First-principles data

crystal  case  functional  remark  C_Q(¹⁷O) [MHz]
InGaZnO₄ in the amorphous phase  O atom (bonded to 2 In, 1 Ga and 1 Zn at 1.98 to 2.15 Å), pristine, quenched model 1  LAK on r²SCAN geometries  such values missed their lab check; a learned potential made the glass  1.61